According to WC, Bi2ZnF8 (space group C2/m) has a volume per atom of 14.1 Å³ per atom.
At the r2SCAN+SOC level, AgPdScY (space group Amm2) shows a volume per atom of 21.5 Å³ per atom.
At the r²SCAN level, FeMgF6 (space group R-3) (biaxial ε∥ = +0.8%, (0001) plane) (remark: doubtful: two programs disagree under PBEsol) shows a volume per atom of 12.2 Å³ per atom.
At the rVV10 level, TiSO (space group P21212) shows a volume per atom of 14.4 Å³ per atom.
At the HSE06 level, Mo2IrRu5Al4 (space group I4/mmm) shows a volume per atom of 13.5 Å³ per atom.
According to r²SCAN, RuFePd2Sr2Ge4 (space group C222) (remark: doubtful) has a volume per atom of 19.4 Å³ per atom.
According to r2SCAN+D3(BJ)-ATM+SOC, ZnCuPdLa (space group R3m) (biaxial ε∥ = -1.2%, (11-20) plane) has a volume per atom of 19.5 Å³ per atom.
At the PET-OMat-S (machine-learned potential) level, PdYLiSi (space group F-43m) shows a volume per atom of 16.8 Å³ per atom.
At the PET-OMat-S+D3(BJ) (machine-learned potential) level, Zn3S2Se (space group Cmc21) shows a volume per atom of 20.5 Å³ per atom.
According to r²SCAN, PbCaS2 (space group R-3m) has a volume per atom of 25.0 Å³ per atom.
According to PET-OMat-S (machine-learned potential), GaAgGeSe4 (space group I-4) (+2.4% strain applied along the [100] axis) has a volume per atom of 26.7 Å³ per atom.
At the HSE06 level, YTeF (space group C2/m) shows a volume per atom of 24.4 Å³ per atom.